r²SCAN predicts that PtPdBa (Imma) has a stiffness matrix element C11 of 163 GPa, a stiffness matrix element C12 of 65.0 GPa, a stiffness matrix element C13 of 79.1 GPa, a stiffness matrix element C22 of 140 GPa, a stiffness matrix element C23 of 80.4 GPa and a stiffness matrix element C33 of 131 GPa.

r²SCAN gives RuTaAs (F-43m) a stiffness matrix element C11 of 284 GPa, a stiffness matrix element C12 of 168 GPa and a stiffness matrix element C44 of 85.8 GPa.

r²SCAN gives Tl2PdSr (Cmcm) a stiffness matrix element C11 of 62.8 GPa, a stiffness matrix element C12 of 48.8 GPa, a stiffness matrix element C13 of 56.7 GPa, a stiffness matrix element C22 of 58.2 GPa, a stiffness matrix element C23 of 31.4 GPa and a stiffness matrix element C33 of 67.1 GPa.

r2SCAN+rVV10 gives CrNi2Te3 (P2_1/m) a stiffness matrix element C46 of 9.9 GPa.

r2SCAN+rVV10 gives Ta2CuF12 (P-1) a stiffness matrix element C44 of 15.8 GPa, a stiffness matrix element C55 of 21.3 GPa, a stiffness matrix element C66 of 13.6 GPa, a stiffness matrix element C14 of -1.4 GPa, a stiffness matrix element C15 of -0.5 GPa and a stiffness matrix element C16 of -1.6 GPa.

r²SCAN predicts that Au2Ag3Ca2 (C2/m) has a stiffness matrix element C11 of 98.5 GPa, a stiffness matrix element C12 of 55.6 GPa, a stiffness matrix element C13 of 47.6 GPa, a stiffness matrix element C22 of 84.7 GPa, a stiffness matrix element C23 of 60.6 GPa and a stiffness matrix element C33 of 94.2 GPa.

r²SCAN gives Ga4Rh2CoLa (R-3m) a stiffness matrix element C11 of 213 GPa, a stiffness matrix element C12 of 94.0 GPa, a stiffness matrix element C13 of 69.3 GPa, a stiffness matrix element C33 of 154 GPa, a stiffness matrix element C44 of 59.7 GPa and a stiffness matrix element C14 of -27.0 GPa.

r2SCAN+rVV10 gives CdSmCsTe3 (Cmcm) a stiffness matrix element C44 of 7.3 GPa, a stiffness matrix element C55 of 17.6 GPa and a stiffness matrix element C66 of 15.0 GPa.

r2SCAN+U gives MoScCa2O6 (C2/m) a stiffness matrix element C11 of 274 GPa, a stiffness matrix element C12 of 89.5 GPa, a stiffness matrix element C13 of 137 GPa, a stiffness matrix element C22 of 278 GPa, a stiffness matrix element C23 of 111 GPa and a stiffness matrix element C33 of 272 GPa.

r²SCAN gives orthorhombic TiCaO3 (Pnma) a stiffness matrix element C11 of 329 GPa, a stiffness matrix element C12 of 113 GPa, a stiffness matrix element C13 of 132 GPa, a stiffness matrix element C22 of 349 GPa, a stiffness matrix element C23 of 114 GPa and a stiffness matrix element C33 of 323 GPa.

r²SCAN predicts that RhMnNbTi (P4mm) has a stiffness matrix element C11 of 278 GPa, a stiffness matrix element C12 of 85.1 GPa, a stiffness matrix element C13 of 113 GPa, a stiffness matrix element C33 of 202 GPa, a stiffness matrix element C44 of 101 GPa and a stiffness matrix element C66 of 52.1 GPa.

r²SCAN predicts that PdYF6 (P-1) has a stiffness matrix element C11 of 23.2 GPa, a stiffness matrix element C12 of 4.8 GPa, a stiffness matrix element C13 of 17.5 GPa, a stiffness matrix element C22 of 35.2 GPa, a stiffness matrix element C23 of 26.5 GPa and a stiffness matrix element C33 of 63.0 GPa.

r²SCAN predicts that Au4Sc2YSi4 (Immm) has a stiffness matrix element C11 of 200 GPa, a stiffness matrix element C12 of 87.7 GPa, a stiffness matrix element C13 of 81.4 GPa, a stiffness matrix element C22 of 226 GPa, a stiffness matrix element C23 of 91.1 GPa and a stiffness matrix element C33 of 209 GPa.

r2SCAN+rVV10 gives Sr2ZnSb2 (Ibam) a stiffness matrix element C44 of 17.5 GPa, a stiffness matrix element C55 of 25.0 GPa and a stiffness matrix element C66 of 21.4 GPa.

r²SCAN gives Ca2MgCu2 (Immm) a stiffness matrix element C44 of 15.6 GPa, a stiffness matrix element C55 of 29.5 GPa and a stiffness matrix element C66 of 22.5 GPa.

r2SCAN+U gives Cr3CoP6Te2O24 (P1) a stiffness matrix element C45 of -2.0 GPa, a stiffness matrix element C46 of -9.0 GPa and a stiffness matrix element C56 of 0.2 GPa.